First-principles data

Q: What does HSE give for Mg_Hf–Mg_Hf in baddeleyite-type HfO2 (remark: the host may rearrange around Mg_Hf–Mg_Hf(0))?
A: The total magnetic moment in charge state 0 is 0 Bohr magnetons.

Q: What does HSE give for Sc_Hf–La_Zr in ordered Hf0.5Zr0.5O2 (Pc, No. 7) (alloy in an ordered configuration) (remark: the host may rearrange around La_Zr–Sc_Hf(+1))?
A: The total magnetic moment in charge state +1 is 1 Bohr magnetons.

Task: estimate the HSE result for Y_Al–Ge_Al in alpha-Al2O3.
Answer: total magnetic moment in charge state +1 0 Bohr magnetons and total magnetic moment in charge state -1 0 Bohr magnetons

Q: What does HSE give for the point defect As_Te in zinc-blende CdTe (F-43m, No. 216)?
A: The total magnetic moment in charge state -1 is 0 Bohr magnetons.

Task: estimate the HSE result for As on Si's site next to a vacancy of Si in zinc-blende SiGe (F-43m) (an ordered alloy) (remark: As_Si–v_Si(-1) can rearrange into a lower defect; another spin is within 0.1 eV).
Answer: total magnetic moment in charge state -1 2 Bohr magnetons

Q: What does HSE give for the point defect Cl_S in 2H-WS2 (P6_3/mmc, No. 194)?
A: The total magnetic moment in charge state +1 is 0 Bohr magnetons and the total magnetic moment in charge state 0 is 1 Bohr magnetons.

Q: What does HSE give for Al on Si's site next to C on Si's site in α-quartz SiO2 (P3221)?
A: The total magnetic moment in charge state +1 is 2 Bohr magnetons, the total magnetic moment in charge state 0 is 1 Bohr magnetons and the total magnetic moment in charge state -1 is 0 Bohr magnetons.

Q: What does HSE give for v_Se–Re_W in 2H-WSe2?
A: The total magnetic moment in charge state +1 is 0 Bohr magnetons, the total magnetic moment in charge state 0 is 1 Bohr magnetons and the total magnetic moment in charge state -1 is 0 Bohr magnetons.

Task: estimate the HSE result for Li_Ga–C_N in wurtzite GaN (remark: C_N–Li_Ga(+5) can rearrange into a lower defect; C_N–Li_Ga(+5) may not be converged; C_N–Li_Ga can rearrange into a lower defect).
Answer: total magnetic moment in charge state +5 0 Bohr magnetons

Task: estimate the HSE result for O_i–Sc_Si in 4H-SiC (P6_3mc, No. 186).
Answer: total magnetic moment in charge state 0 1 Bohr magnetons, total magnetic moment in charge state -1 0 Bohr magnetons and total magnetic moment in charge state -3 0 Bohr magnetons

Q: What does HSE give for In on Ga's site next to interstitial H in β-Ga2O3 (C2/m)?
A: The total magnetic moment in charge state +1 is 0 Bohr magnetons.

Q: What does HSE give for Co_i–Zn_Si in diamond cubic Si?
A: The total magnetic moment in charge state +1 is 0 Bohr magnetons and the total magnetic moment in charge state -1 is 2 Bohr magnetons.